Simulation summary

At the PBE level, hexagonal Cu1 Ni1 (P-6m2) (remark: doubtful) shows a D(E) averaged from about 0.2 eV below to about 0.2 eV above E_F of 0.865 states/eV per atom, a spin polarisation in the vicinity of the Fermi level of -25.34 % and a maximum local spin moment of 0.185 μB.
At the MS2 level, trigonal ordered WSe1.5Te0.5 (P3m1) shows a calculated minimum direct band gap of 1.216 eV.
According to PBE+D3(BJ), rhombohedral Ga1 Ge2 V1 (R3m) (pressure: 2 GPa) has a volume per atom of 15.9 Å³ per atom.
According to PBEsol, InAl4P2As3 (R3m) (+2% uniaxial strain along [0001]) has an electron effective mass of 0.33 m0.
At the PBE level, Bi3Sb (Cm) (+1.5% uniaxial strain along [100]) (remark: doubtful) shows a D(E) averaged from about 0.2 eV below to about 0.2 eV above E_F of 0.094 states/eV per atom.
According to PET-OMAD-S (machine-learned potential), monoclinic Al8 Cs1 Y1 (C2/m) has a volume per atom of 21.8 Å³ per atom.
At the AM05 level, trigonal ordered Ge0.625Si0.375 (P3m1) (biaxially strained by +3% in the (0001) plane) shows a volume per atom of 23.0 Å³ per atom.
According to PBEsol, rhombohedral Be2 S3 Se2 Zn3 (R3m) (biaxially strained by -2.25% in the (0001) plane) has an E(ε) − E(0) of 10.06 meV per atom and an average in-plane normal stress (+ tensile, − compressive) of -3.870 GPa.